Bi2 Ir1 (P21/c), (010) surface, thickness t = 10.2 Å / PET-OMat-S (machine-learned potential) / surface energy 0.61 J/m²
Al1 In2 P1 Sb2 (Cm) / PET-OMAD-S (machine-learned potential) / shear modulus (Hill average) 23.56 GPa / Young's modulus (Hill average) 61.20 GPa / Poisson's ratio (Hill average) 0.299 / Vickers hardness (empirical estimate) 3.558 GPa / longitudinal speed of sound in a polycrystal 4.044 km/s / transverse speed of sound in a polycrystal 2.167 km/s
In3 Te4 (R-3m), 2D sheet, 2-layer-thick film / PBE+D3(BJ) (remark: doubtful) / mean spacing of the layers 13.27 Å
GaS, Se substituting for S in a sheet, 1 in 18 / PBEsol / substitution energy 0.24 eV